Calculated properties

BaTa2O6 in P-31m, (11-20) surface, 5.3 Å film; DFT (r2SCAN); mean distance to the nearest neighbour 1.961 Å; distance between the film's outermost nuclei 4.357 Å; shortest distance between two atoms 1.800 Å
(11-20)-oriented rhombohedral GaTi<sub>6</sub>N surface in No. 148, 7.7 Å thick; DFT (r2SCAN); mean distance to the nearest neighbour 2.115 Å; distance between the film's outermost nuclei 6.747 Å; shortest distance between two atoms 1.950 Å
(100)-oriented monoclinic TiZrGeSi<sub>3</sub> surface in No. 5, 8.7 Å thick; DFT (r2SCAN); mean distance to the nearest neighbour 2.514 Å; distance between the film's outermost nuclei 6.881 Å; shortest distance between two atoms 2.380 Å
(100)-oriented orthorhombic SnGa<sub>2</sub>Ca surface in No. 62, 10.7 Å thick; DFT (r2SCAN); mean distance to the nearest neighbour 2.771 Å; distance between the film's outermost nuclei 9.454 Å; shortest distance between two atoms 2.494 Å
Sn<sub>2</sub>Ir<sub>2</sub>Ba, film, in (010) orientation,, ≈12-Å-thick layer with the outermost Sn substituted by Ge, indices in the ordered crystal's lattice basis; DFT-PBEsol; mean distance to the nearest neighbour 2.653 Å; height between the outermost atoms 9.597 Å; distance from a replaced site to the nearest atom of the rest of the film 2.330 Å
Ag7Cu3 in P4/mmm, (110) surface, 6.0 Å film; DFT (r2SCAN); mean distance to the nearest neighbour 2.686 Å; distance between the film's outermost nuclei 4.175 Å; shortest distance between two atoms 2.389 Å
TiRhAs, (110) film, about 8 Å thick (on the ordered crystal's own axes), with Bi for the outermost As; DFT-PBEsol; mean distance to the nearest neighbour 2.501 Å; height between the outermost atoms 7.290 Å; distance from a replaced site to the nearest atom of the rest of the film 2.776 Å
TiVWMn in F-43m, (110) surface, 10.6 Å film; DFT (r2SCAN); mean distance to the nearest neighbour 2.528 Å; distance between the film's outermost nuclei 8.644 Å; shortest distance between two atoms 2.450 Å